Task: estimate the r²SCAN+D3(BJ)-ATM+SOC result for RhAg2RbF6 (#148) (-0.8% (11-20) biaxial strain).
Answer: E_strained − E_unstrained 0.263 meV atom⁻¹ and average in-plane stress (tensile positive) -0.313 GPa

Task: estimate the DFT (r2SCAN) result for Sr2KO6I (#148) (+1.5% (11-20) biaxial strain) (remark: doubtful: the cells may differ in a second way, such as a distortion that only some of them made, so their differences needn't come from the stated change).
Answer: E_strained − E_unstrained 0.995 meV atom⁻¹ and average in-plane stress (tensile positive) 0.889 GPa